{"formula": "W3Ga", "sg": "Pm-3n", "xc": "r2SCAN", "colour CIELAB (L*)": 80, "colour CIELAB (a*)": 0.00, "colour CIELAB (b*)": 1, "colour CIELAB (C*)": 1}
{"formula": "monoclinic Cu₂V₂O₇ (copper vanadium oxide)", "sg": "No. 15", "xc": "r2SCAN+U", "calculated least direct gap [eV]": 1.81}
{"formula": "hexagonal LuMn₆Sn₆ intermetallic", "sg": "No. 191", "xc": "r2SCAN", "quadrupole coupling size (Mn) [MHz]": 32.5, "highest NQR line (Mn) [MHz]": 9.21}
{"formula": "tetragonal Ag₂GaAlSe₄ (silver gallium aluminum selenide)", "sg": "No. 82", "xc": "r2SCAN+rVV10", "elastic constant (C16) [GPa]": 0.8}
{"formula": "monoclinic Sr₃(AsO₄)₂", "sg": "No. 14", "xc": "r2SCAN", "electron mass (along b) [m_e]": 0.47, "electron mass (at 14° from c) [m_e]": 0.49, "electron mass (at 14° from the normal to the bc plane) [m_e]": 0.50}
{"formula": "cubic Hf₂CoCu intermetallic", "sg": "No. 225", "xc": "r2SCAN", "wavelength (dip in reflectance) [nm]": 390, "reflectance (dip in reflectance) [%]": 40}
{"formula": "C14H14N4O3", "sg": "P-1", "xc": "r2SCAN+rVV10", "mean electron effective mass [m_e]": 16.00}
{"formula": "monoclinic CuCrF₅ (copper chromium fluoride)", "sg": "No. 15", "xc": "r2SCAN+U", "formation energy [eV/atom]": -2.49}
{"formula": "Cu2Al", "sg": "Cmcm", "xc": "r2SCAN", "states at the Fermi level [per eV per atom]": 0.23}
{"formula": "monoclinic ThHfN₂Se", "sg": "No. 11", "xc": "r2SCAN", "mean Bader charge (Th) [e]": 2.44, "mean Bader charge (Hf) [e]": 2.34, "mean Bader charge (N) [e]": -1.75, "mean Bader charge (Se) [e]": -1.28}
{"formula": "tetragonal BaY₂PtO₅ (barium yttrium platinum oxide)", "sg": "No. 127", "xc": "HSE06", "calculated least direct gap [eV]": 4.09, "calculated band gap with spin-orbit coupling [eV]": 3.83, "calculated least direct gap with spin-orbit coupling [eV]": 3.92}
{"formula": "Zn2FeWO6", "sg": "P1", "xc": "r2SCAN+U", "elastic constant (C44) [GPa]": 55.2, "elastic constant (C55) [GPa]": 51.9, "elastic constant (C66) [GPa]": 63.5, "elastic constant (C14) [GPa]": 0.2, "elastic constant (C15) [GPa]": -17.5, "elastic constant (C16) [GPa]": -7.5}